Formula, Symmetry, Case, Method, Result
rutile titanium dioxide, -, Sc on the Ti site (Sc(Ti)), DFT (r2SCAN), scandium Bader net charge at a total defect charge of +1 2.10 e; scandium Bader net charge at a total defect charge of -1 2.12 e
sixfold-coordinated site on ScF3(100), -, "top Sc atom (originally bonded to 6 F) carrying 2 I (the surface has 2 F fewer), 1.62 nm² cell", r²SCAN+rVV10, "Bader net atomic charge (NAC) of Sc 2.15 e; total net charge on the ligands (Bader) -1.27 e; displacement of the Sc atom away from the surface -0.26 Å; minimum Sc-surface bond length 2.00 Å; CN of Sc to the surface (remaining bonds, excluding ligands) 4"
1T-hafnium disulfide, P-3m1, Sc on the Hf site (Sc(Hf)), r²SCAN+rVV10, scandium Bader net charge at a total defect charge of -1 1.85 e